Ag9In2Sn (space group P-3m1)
functional: r²SCAN
density of electronic states g(E) within roughly 0.4 eV on either side of the Fermi level: 0.286 states/eV per atom